DFT results

[r²SCAN+rVV10] adsorbate-free Rh(111), Br atom (bonded to Si, and to Rh of the surface; one of 3 alike) of intact adsorbed SiBr4, adsorbed at an areal density of 1.01/nm² (remark: at best metastable, as a reacted form is lower): d(Br–Si) = 2.24 Å, adsorbate–surface Br–Rh bond length = 2.64 Å, vertical offset Δz from the highest non-H atom of the pre-adsorption surface = 2.7 Å